When C24H26N4O4 in P-1 is calculated with r²SCAN+rVV10, the average Bader volume of C is 8.8 Å3, the average Bader volume of H is 6.6 Å3, the average Bader volume of O is 14.0 Å3 and the average Bader volume of N is 15.6 Å3.